First-principles data

## isolated sodium adatom on Ru(0001) at full hydrogen coverage of the fcc hollows
r²SCAN+rVV10 results
d(ad–H), shortest, most stable site: 2.28 Å
adatom z coordinate at its ground-state site, with the clean surface's topmost atom at z = 0: 1.65 Å
Bader charge q in the most favorable site: 0.88 e
adatom local spin magnetic moment, magnitude, by Hirshfeld analysis at the energetically most favourable site: 0.00 Bohr magnetons